TASK on r2SCAN geometries gives C-doped GaAs (F-43m, 6.25% of Ga sites substituted, 1.4×10²¹ cm⁻³) (periodic array of neutral dopants, at the undoped r2SCAN lattice, no spin-orbit coupling) (remark: not checked against measurements; its carriers are neither clearly free nor bound) a theoretical mean energy of the minority-spin impurity band in the gap (above the valence band edge) of 1.36 eV, a theoretical bottom of the minority-spin impurity band in the gap (above the valence band edge) of 0.63 eV, a theoretical top of the minority-spin impurity band in the gap (above the valence band edge) of 1.55 eV, a filling of the minority-spin impurity band in the gap of 36 %, a share on C of the minority-spin impurity band in the gap of 19 % and a share on C's neighbors of the minority-spin impurity band in the gap of 34 %.